Simulation summary

r²SCAN+rVV10 run on reconstructed clean β-Si3N4(0001) surface after adsorption of 2.7 Cl/nm², 1.50 nm² cell (remark: a rebuilt layer, which a real surface needn't reach) finished: number of broken back bonds in the cell = 11
r2SCAN run on TaC in Fm-3m, Be migration by the vacancy mechanism, on C's site, paired with a vacancy of C (remark: not checked against measurements; activation energies built on it missed their lab check) finished: migration barrier (in all three dimensions) = 2.87 eV, top of the highest hop in which the guest moves (above the lowest guest-vacancy pair) = 2.87 eV
r²SCAN with half a core hole run on amorphous In-Zn mixed oxide with a molar In-to-Zn ratio of 5:1, O atom (neighbours In at 2.00 Å (which has 4 O), In at 2.03 Å (5 O), In at 2.19 Å (5 O); 3.04 Å from the defect) at an O vacancy (charge +2; the missing O was bonded to 1 In and 2 Zn; nearest metals In at 2.4 Å, Zn at 2.4 Å, Zn at 2.7 Å, In at 3.6 Å and In at 3.7 Å), 1 eV broadening, energy scale calibrated to ZnO's measured peak (remark: such values missed their lab check; a learned potential made the glass) finished: onset of the O K-edge absorption (where the cross-section reaches 0.25 Mb) = 530.53 eV, centroid of the O K-edge absorption (over 528 to 548 eV) = 538.40 eV, peak energy of the O K-edge absorption (1st of 4 peaks) = 534.8 eV, peak energy of the O K-edge absorption (2nd of 4 peaks) = 538.7 eV, peak energy of the O K-edge absorption (3rd of 4 peaks) = 540.7 eV, peak energy of the O K-edge absorption (4th of 4 peaks) = 545.4 eV
r2SCAN run on amorphous Ga2O3, O atom (bonded to 3 Ga at 1.84 to 1.95 Å), defect-free, quenched sample 6 (remark: such values missed their lab check; a learned potential made the glass) finished: quadrupole coupling C_Q of ¹⁷O = 4.90 MHz, field-gradient asymmetry η = 0.48
optB86b-vdW on r²SCAN geometries run on Os in P63/mmc, Na diffusion via vacancies, on Os's site, paired with a vacancy of Os (remark: the same calculation in r2SCAN missed its lab check on differences between solutes) finished: activation energy of diffusion with equilibrium vacancies = 5.79 eV, activation energy of diffusion at a fixed vacancy concentration = 2.49 eV
r2SCAN run on amorphous Ga-Zn mixed oxide with a molar Ga-to-Zn ratio of 5:1, O atom (bonded to 1 Ga and 2 Zn; to 2 Ga and 1 Zn without the defect; 3.75 Å from the defect) at an O vacancy (charge +2; the missing O was bonded to 2 Ga and 1 Zn; nearest metals Ga at 2.1 Å, Ga at 2.5 Å, Zn at 2.6 Å, Ga at 2.9 Å and Ga at 3.3 Å) (remark: not checked against measurements; a learned potential made the glass; includes a lasting rearrangement of the glass; without the cell's charged background, about 0.2 eV higher per unit of positive charge; with the core hole its sign may differ) finished: initial-state O 1s binding-energy shift (relative to its element's mean in the defect-free film) = -0.24 eV, initial-state O 1s binding-energy shift (relative to the same atom without the defect) = -0.30 eV
rev-vdW-DF2 run on the transition state for diffusion of H into the ferromagnetic Ni(100) surface, 1.8 H atoms/nm², between its most stable site up to 2.15 Å deep and that 2.15 to 4.3 Å deep finished: largest displacement of a host atom = 0.14 Å, strain energy of the host lattice = 0.24 eV
r2SCAN run on HfC in Fm-3m, Pd diffusion via vacancies, on C's site, paired with a vacancy of C finished: Bader charge of Pd (at the transition state) = -1.10 e, magnetic moment of Pd (at the transition state) = 0 μB, relaxation volume (at the transition state) = 20.9 Å³, shortest Pd-C distance (at the transition state) = 2.18 Å, shortest Pd-Hf distance (at the transition state) = 2.49 Å
HISS run on H interstitial in amorphous In-Al-O (In:Al = 2:1), mean over sites (remark: a learned potential made the glass; not checked against measurements) finished: transition level below conduction band (+1/-1, counting only the hydride at -1) = -0.44 eV
G0W0@ωB97X-D3(BJ)//ωB97X-D3(BJ) run on gaseous MoCl4(PMe3)2, name: tetrachlorobis(trimethylphosphine)molybdenum (remark: not checked against measurements) finished: binding energy of occupied level 25 (counted from the highest, with levels of like energy grouped) = 24.7 eV, binding energy of occupied level 26 (counted from the highest, with levels of like energy grouped) = 24.7 eV
PBEsol on r²SCAN geometries run on TaN in P-6m2, Os diffusion via vacancies, on Ta's site, paired with a vacancy of Ta (remark: the same calculation in r2SCAN missed its lab check) finished: activation energy of diffusion at a fixed vacancy concentration = 2.67 eV
optB88-vdW//rev-vdW-DF2 run on fragmentation of Si(CH3)3(OC(CH3)(CHC(CH3)(O))) adsorbed on Co(0001) into the surface species Si(CH3)3 and 2,4-pentanedionate, acac: acetylacetonate (remark: the same calculation in rev-vdW-DF2 missed its lab check) finished: activation barrier from the adsorbed reactant = 1.14 eV, energy of the transition state relative to the gas-phase reactant = -0.84 eV
r²SCAN on r²SCAN+rVV10 geometries run on Ru(0001) with 1 ML of H in fcc sites, C atom (in C12H33HfN4, which has no bond to the surface; bonded to 3 H and N; C-N 1.45 Å; one of 3 alike) of reacted Hf(NEtMe)4 (turned into C12H33HfN4 (with H from the slab, with no bond to the surface)), coverage 0.63 per nm² (remark: other products may be lower) finished: Bader charge of C (ground state) = 0.40 e, range of the initial-state C 1s shifts over the like atoms (highest less lowest) = 0.30 eV
r2SCAN run on initially bare MgO(100), then modified (O replaced by 2 Cl: 5.7 per nm²), recoil ejection of Mg from the surface, kick along the outward normal to the Mg atom, which has 6 Mg-Cl bonds to the surface and lies 1.42 Å below the highest atom, 1.41 nm² cell at 0 K (remark: not checked against measurements) finished: frozen-atom removal energy (to take neutral Mg far away with every atom frozen) = 9.56 eV
HSE06 ΔSCF on r²SCAN+rVV10 geometries run on bare monoclinic HfO2(001), surface Hf atom (bonded to 4 O, and to Cl of the adsorbate; 0.8 Å below the adsorbate-free surface's top heavy atom) beside reacted Cl2 (split into Cl (on Hf) and Cl (on O)), coverage 0.95 per nm² (remark: its lab check passed, but had no case like this; the surface is metastable, as it has a lower form; its calibration, in a metal, may not carry over; other products may be lower; less sure for a transition metal in a compound) finished: core-level Hf 4f7/2 binding energy (from the vacuum level of the adsorbate-free surface, calibrated to one measured line) = 22.05 eV
r²SCAN+rVV10 run on polar orthorhombic (Pca21) ZrO2 with N on 1.56% of the anion sites and H on 1.56% of the anion sites, stress-free, Zr32O62NH cell (remark: not checked against measurements) finished: lattice constant a = 5.267 Å, lattice constant b = 5.061 Å, lattice constant c = 5.090 Å
r²SCAN+rVV10 run on non-centrosymmetric orthorhombic Pca21 HfO2 with S on 6.25% of the anion positions, stress-free, Hf32O60S4 cell, uniform polarization reversal through the tetragonal structure (remark: the tetragonal structure is distorted) finished: mean travel of the anions relative to the cations = 0.704 Å, effective charge of an anion over its travel = -1.93 e
r²SCAN on HSE06 geometries run on ordered Hf0.5Zr0.5O2 in Pc, Sr incorporated on the Hf sublattice next to Sr incorporated on the Hf sublattice, polar orthorhombic phase, Hf and Zr in alternate (001) planes, charge -1, spin 1/2, about C1 symmetry, nucleus: O with 1 O at 2.06 Å, 1 Hf at 2.11 Å, 1 Zr at 2.11 Å and 1 Sr at 2.28 Å, with the most spin (remark: this charge is never the stable one) finished: quadrupole coupling eQVzz/h of ¹⁷O = -8.52 MHz, net spin on the atom (in its Voronoi cell) = 0.548 electrons
HSE06 on r²SCAN geometries run on amorphous Al2O3 with fluorine, reconstructed, recoil ejection of F from the surface, kick along the outward normal to the F atom, which has 1 F-Al bond to the surface and is outermost, 1.11 nm² cell at 0 K (remark: not checked against measurements; a learned potential made the glass) finished: frozen-atom removal energy (to take neutral F far away with every atom frozen) = 6.87 eV
rev-vdW-DF2//r²SCAN+rVV10 run on single-silanol-terminated (101) surface of α-cristobalite SiO2 with a hydroxyl density of 4.9 nm⁻², etch step (*O)SiF(CH3)2 + HF(g) → *OH + SiF2(CH3)2(g) (HF breaking the last Si-O back bond), 1.63 nm² cell (remark: not checked against measurements) finished: adsorption energy before reaction (negative if bound) = -0.63 eV, reaction energy (from the separated reactants to the separated products) = -0.05 eV, reaction energy (from the separated reactants to the adsorbed products, before desorption) = -0.49 eV, desorption energy of the gaseous product = 0.43 eV
rev-vdW-DF2//r²SCAN+rVV10 run on (01-12) surface of α-AlF3 at its hexacoordinate site, reaction Al(HCOO)* + 2 F* → Al vacancy + AlF2(HCOO)(g) at a top Al atom (originally bonded to 6 F), 1.92 nm² cell (remark: not checked against measurements) finished: desorption energy of the etch product = 5.53 eV
ωB97M-V//ωB97X-D3(BJ) run on gas-phase adduct of AlH(CH3)F with HF preceding protonolysis to AlHF2 and CH4, singlet (remark: not checked against measurements) finished: enthalpy at 298 K relative to the separated reactants = -48.9 kJ/mol
RPBE run on single Zr atom adsorbed on Mg(0001) (remark: the same calculation in r2SCAN+rVV10 missed its lab check on metal adatoms) finished: adsorption energy from the free atom (negative if bound) = -2.538 eV
PBEsol run on tetragonal (P42/nmc) ZrO2 co-doped with 3.12 at.% Ba and 3.12 at.% Mo (cation basis), stress-free, one quasi-random Zr30BaMoO64 cell (remark: the same calculation in r2SCAN+rVV10 missed its lab check) finished: energy relative to the polar Pca21 phase = 2.7 meV per formula unit
PBEsol ΔSCF on r²SCAN geometries run on monoclinic HfO2(001) slab confined between the (001) faces of two Ti3AlC electrodes, Al atom (bonded to 1 O at 1.90 Å and 5 Ti at 2.76 to 3.14 Å; 2.7 Å from the defect's centre; in the electrode's outer plane) at a Ti vacancy (in the electrode's outer plane) in a stack (remark: atoms' shifts narrowly missed their lab check; one small model of the interface; atoms move off their sites; the stack's own moments are left out; the frozen core made Al's shifts 12% off in test molecules) finished: core-level Al 2p binding-energy shift (relative to the mean line inside the electrode without the defect) = 0.85 eV, initial-state part of the Al 2p shift (relative to the mean line inside the electrode without the defect) = 0.90 eV, final-state (screening) part of the Al 2p shift (relative to the mean line inside the electrode without the defect) = -0.05 eV
TASK on r²SCAN geometries run on heavily arsenic-doped β-Ga2O3 (C2/m) with dopants occupying 8.33% of the gallium sites (3.2×10²¹ atoms/cm³), periodic array of neutral dopants, site beside 6 O, at the undoped r2SCAN lattice, site symmetry m, no spin-orbit coupling (remark: not checked against measurements) finished: calculated mean energy of the As s level in the gap (above the valence band edge) = 2.00 eV, calculated bottom of the As s level in the gap (above the valence band edge) = 1.59 eV, calculated top of the As s level in the gap (above the valence band edge) = 2.19 eV, filling of the As s level in the gap = 100 %, share on As of the As s level in the gap = 30 %
rev-vdW-DF2 run on bilayer of α-In2Se3-type In2S3 (fourfold side down) on α-In2Se3-type In2S3 (fourfold side up) in AcBbA AbBcA stacking, under a vertical pressure of 8 GPa, sites lettered from the bottom, anions in capitals (remark: not checked against measurements; a layer's own planes slip at some shifts, so it may keep its form only by symmetry) finished: energy (enthalpy) relative to AcBbA BcCaB stacking = 576.74 meV per unit cell, interlayer spacing between the facing atomic planes = 3.072 Å
LAK on r²SCAN geometries run on amorphous InGaZnO_x (In/Ga/Zn molar ratio 2/3/1), O atom (bonded to 2 In and 1 Ga; 2.68 Å from the defect) at interstitial H (charge +1; as a hydroxyl; nearest metals Ga at 2.4 Å, Ga at 2.7 Å, Ga at 2.7 Å, Ga at 3.4 Å and In at 3.5 Å) (remark: such values missed their lab check; a learned potential made the glass) finished: quadrupole coupling C_Q of ¹⁷O = 3.96 MHz
r²SCAN+rVV10 run on (111) face of TiN with NH filling all positions of the missing next nitrogen layer, F atom (bonded to B; accepting an H bond from N; one of 3 alike) of intact adsorbed BF3, coverage 1.08 per nm² (remark: an idealized termination) finished: bond length F-B = 1.40 Å, hydrogen-bond length from H to its acceptor (accepted from N) = 2.00 Å, height above the adsorbate-free surface's top heavy atom = 2.2 Å
rev-vdW-DF2//r²SCAN+rVV10 run on NiCl2(10-14) with a single NiCl2 unit added, reaction Ni* + 2 Cl* + THF(g) → NiCl2(THF)(g) at the added Ni atom (originally bonded to 4 Cl), 1.44 nm² cell (remark: not checked against measurements) finished: overall reaction energy per atom removed = 0.33 eV
HSE06 ΔSCF on r²SCAN geometries run on amorphous In-Ga mixed oxide with a molar In-to-Ga ratio of 1:2, Ga atom (neighbours O at 1.86, 1.91, 2.10 and 2.22 Å; H at 1.55 Å; nearest metal Ga at 2.90 Å; 1.55 Å from the defect) at an O vacancy holding two H (charge +2; as one H on metal and a hydroxyl; the missing O was bonded to 2 In and 1 Ga; nearest metals Ga at 1.9 Å, In at 2.7 Å, Ga at 3.0 Å, Ga at 3.2 Å and In at 3.4 Å) (remark: not checked against measurements; a learned potential made the glass; without the cell's charged background, about 0.2 eV higher per unit of positive charge) finished: core-level Ga 2p binding-energy shift (relative to its element's mean in the defect-free film) = 0.12 eV
r2SCAN run on amorphous In-Zn mixed oxide with a molar In-to-Zn ratio of 1:2, In atom (bonded to 5 O at 2.08 to 2.20 Å), defect-free, quenched sample 3 (remark: such values missed their lab check, which had only other elements; a learned potential made the glass) finished: quadrupole coupling C_Q of ¹¹⁵In = -187 MHz, field-gradient asymmetry η = 0.73